According to a mean-field microkinetic model on rev-vdW-DF2 (worse than guessing on published processes), thermal ALD of CoSi2 on Co/Si-terminated CoSi2(110) from Co(acac)2, then SiH4, then H2 (doses: 10 Pa for 2 s then 100 Pa for 10 s then 100 Pa for 10 s, with 5 s purges, acac: acetylacetonate) (remark: this model missed its lab check; the model has no sink for the precursor's carbon, so any that stays limits growth; saturation is unsure, as dense layers rebuild the surface; no growth of CoSi2, with solid SiC favoured; that may be false, as this functional puts deposition too far uphill) has a net Co growth per cycle (200 °C) of 0.00 atoms/nm² and a net Si growth per cycle (200 °C) of 0.00 atoms/nm².
According to r2SCAN+rVV10 with HSE06 band edges, Gd on Mo's site in 2H-MoTe2 (P63/mmc) (in the growth that favours it most, with chemical potentials relative to the elements of -3.91 eV for Gd and -0.55 eV for Mo) (remark: the guest's 4f shell is frozen; not checked against measurements) has a formation energy with Fermi level at valence band top (charge 0) of 2.69 eV, a formation energy with Fermi level at valence band top (charge -1) of 3.16 eV, a formation energy with Fermi level at valence band top (charge -2) of 3.94 eV, a formation energy with Fermi level at valence band top (charge -3) of 5.00 eV and a formation energy with Fermi level in mid gap of 2.56 eV.